Calculated properties

| formula | case | theory | remark | adsorption energy of the intact molecule, negative when bound [eV] |
|---|---|---|---|---|
| amorphous SiO2 with 4.1×10¹⁴ OH/cm² | bis(ethylcyclopentadienyl)ruthenium adsorbed on a full inhibitor layer of 1,2,4-triazole (bound by triazole + OH* → C2H2N3* + H2O; 3.4 per nm²), less one molecule per cell,, 1.45 nm² cell | optB88-vdW//r2SCAN+rVV10 | not checked against measurements; one patch of a glass that a learned potential made; the slab has a lower form | -1.18 |
| amorphous HfO2 with 6.7 OH per nm² | 1-hexyne adsorbed, 1.19 nm² cell | ωB97M-V//r2SCAN+rVV10 | not checked against measurements; one patch of a glass that a learned potential made | -1.05 |
| clean TiN(100) surface | MoO2Cl2 adsorbed on a full inhibitor layer of ethanethiol (bound by EtSH → C2H5S* + ½ H2; 5.0 per nm²), less one molecule per cell,, 1.78 nm² cell | optB88-vdW//r2SCAN+rVV10 | not checked against measurements; its electronic state is in doubt; the inhibitors move aside, over an unknown barrier | -2.75 |
| Ru(0001) (clean surface) | bis(ethylcyclopentadienyl)ruthenium adsorbed on a full inhibitor layer of hexafluoroacetylacetone (enol) (bound by Hhfac → C5HO2F6* + ½ H2; 2.5 per nm²), less one molecule per cell,, 1.57 nm² cell | optB88-vdW//r2SCAN+rVV10 | not checked against measurements | -1.31 |
| hydroxylated m-ZrO2(-111) surface (4.5 bridging OH/nm²) | tricarbonyl(trimethylenemethane)ruthenium adsorbed on a full inhibitor layer of butylphosphonic acid (bound by BuPO3H2 + OH* → PC4H10O3* + H2O; 4.5 per nm²), 1.33 nm² cell | rev-vdW-DF2//r2SCAN+rVV10 | not checked against measurements; the reference layer relaxed to a lower form | -0.51 |
| NH2/NH-terminated amorphous Si3N4 (4.3 NH2/nm², 4.3 NH/nm²) | HfCl4 adsorbed on a full inhibitor layer of benzenethiol (bound by PhSH + NH2* → C6H5S* + NH3; 3.4 per nm²), 1.16 nm² cell | rev-vdW-DF2//r2SCAN+rVV10 | not checked against measurements; one patch of a glass that a learned potential made; the slab has a lower form | -0.40 |
| amorphous Al2O3 with 7.2×10¹⁴ OH/cm² | HfCl4 adsorbed on a full inhibitor layer of ethanol (bound by EtOH + OH* → C2H5O* + H2O; 5.4 per nm²), less one molecule per cell,, 1.11 nm² cell | ωB97M-V//r2SCAN+rVV10 | not checked against measurements; one patch of a glass that a learned potential made; the slab has a lower form | -1.68 |
| native oxide of tungsten, modeled as amorphous WO3 with 4.1 OH per nm² | HfI4 adsorbed, 1.46 nm² cell | optB88-vdW//r2SCAN+rVV10 | not checked against measurements; one patch of a glass that a learned potential made | -1.35 |